First-principles data

Task: estimate the PBEsol (partly with r2SCAN force constants) + T-matrix and Boltzmann transport result for substitutional La on the Zn site in indium gallium zinc oxide [R3m] (ordered structure, charge state +1, phonon-carrier scattering neglected, directionally averaged) (remark: the same calculation in r2SCAN missed its lab check on dopants that give free carriers; the defect's scattering is probably a little low; the real, disordered material conducts heat much less well).
Answer: defect concentration n$_d$ that lowers κ$_L$ by 50% at 300 K 1.8e+20 cm⁻³

Task: estimate the PBEsol (partly with r2SCAN force constants) + T-matrix and Boltzmann transport result for substitutional As on the O site in α-gallia (charge state +5, off-site As (interstitial–vacancy-like), free-carrier scattering neglected, directionally averaged) (remark: the same calculation in r2SCAN missed its lab check on dopants that give free carriers; the defect's scattering is probably a little low).
Answer: defect concentration n$_d$ that lowers κ$_L$ by 10% at 300 K 9e+18 cm⁻³ and defect concentration n$_d$ that lowers κ$_L$ by 50% at 300 K 1.3e+20 cm⁻³

Task: estimate the PBEsol (partly with r2SCAN force constants) + T-matrix and Boltzmann transport result for B on Se's site in zinc-blende ZnSe [F-43m] (charge -1, 2 unpaired electrons, no free-carrier scattering) (remark: the same calculation in r2SCAN missed its lab check on dopants that give free carriers; the defect's scattering is probably a little low; leaves out scattering by the defect's spin or reorientation; from a small supercell, whose images affect the defect strongly).
Answer: defect concentration n$_d$ that lowers κ$_L$ by 10% at 300 K 3e+19 cm⁻³ and defect concentration n$_d$ that lowers κ$_L$ by 50% at 300 K 4.2e+20 cm⁻³

Task: estimate the PBEsol (partly with r2SCAN force constants) + T-matrix and Boltzmann transport result for substitutional Ti on the C site in 4H-silicon carbide (4H, Ti on the C(h) site, off-center (interstitial–vacancy-like), q = +1, 1 unpaired electron, no free-carrier scattering, direction-averaged) (remark: the same calculation in r2SCAN missed its lab check on dopants that give free carriers; the defect's scattering is probably a little low; leaves out scattering by the defect's spin or reorientation; from a small supercell, whose images affect the defect strongly).
Answer: defect concentration n$_d$ that lowers κ$_L$ by 10% at 300 K 2.1e+18 cm⁻³ and defect concentration n$_d$ that lowers κ$_L$ by 50% at 300 K 3.5e+19 cm⁻³

Q: What does PBEsol (partly with r2SCAN force constants) + T-matrix and Boltzmann transport give for a Pt interstitial in wurtzite aluminum nitride (neutral charge state, isotropic average) (remark: the same calculation in r2SCAN missed its lab check)?
A: The defect concentration n$_d$ that lowers κ$_L$ by 10% at 300 K is 1e+18 cm⁻³ and the defect concentration n$_d$ that lowers κ$_L$ by 50% at 300 K is 2e+19 cm⁻³.